Calculated properties

DFT (r2SCAN) predicts that Al4SeS3 (P63/mmc) has a high-frequency dielectric constant ε∞ (r2SCAN) of 5.47.

DFT (r2SCAN) gives luzonite-type In3GaAs4 (P-43m) a high-frequency dielectric constant ε∞ (r2SCAN) of 13.08.

DFT (r2SCAN) gives spinel Cd2SiO4 a high-frequency dielectric constant ε∞ (r2SCAN) of 3.93.

DFT (r2SCAN) predicts that Li2Sr2Mg2SiTe3 (Pm) has a high-frequency dielectric constant ε∞ (r2SCAN) of 6.81.

DFT (r2SCAN) predicts that GaSn2TaO6 (R3) has a high-frequency dielectric constant ε∞ (r2SCAN) of 4.39.

DFT (r2SCAN) predicts that chalcopyrite-type CuPN2 has a high-frequency dielectric constant ε∞ (r2SCAN) of 6.07.

DFT (r2SCAN) gives alpha-LiSiON a high-frequency dielectric constant ε∞ (r2SCAN) of 3.19.

DFT (r2SCAN) predicts that Tl2LaCl5 (Pnma) has a high-frequency dielectric constant ε∞ (r2SCAN) of 3.92.

DFT (r2SCAN) gives Al5Si18C20PN4 (Pm) a high-frequency dielectric constant ε∞ (r2SCAN) of 6.25.

DFT (r2SCAN) predicts that defect chalcopyrite HgGa2S4 has a high-frequency dielectric constant ε∞ (r2SCAN) of 6.06.

DFT (r2SCAN) gives Ba3Hf3O6(BO3)2 (P-62m) a high-frequency dielectric constant ε∞ (r2SCAN) of 3.65.

DFT (r2SCAN) predicts that K12Hg2AsTe5 (R-3m) has a high-frequency dielectric constant ε∞ (r2SCAN) of 4.08.

DFT (r2SCAN) gives Ti13W2O32 (C2) a high-frequency dielectric constant ε∞ (r2SCAN) of 5.84.

DFT (r2SCAN) gives Zn4TiMo3O12 (Cm) a high-frequency dielectric constant ε∞ (r2SCAN) of 5.80.

DFT (r2SCAN) predicts that Na2AuAs (Cmcm) has a high-frequency dielectric constant ε∞ (r2SCAN) of 13.19.

DFT (r2SCAN) gives Ta3Ir4Al2Sb3 (P-42m) a high-frequency dielectric constant ε∞ (r2SCAN) of 16.24.